compound; symmetry; system; method; hole effective mass (harmonic mean over directions) [m₀]
SnC (tin monocarbide); No. 186; +2% isotropic strain within the (0001) plane; GLLB-SC; 0.200